Computed values

Formula  Symmetry  Functional  DOS near EF (about ±0.2 eV) [states/eV per atom]
HgLuOS  Cmme, #67  HSE06  0.556